Calculated properties

When the Pb 4f7/2 core level of rutile PbO<sub>2</sub> is calculated with HSE06, the electron binding energy with the Fermi level taken as zero is 133.45 eV.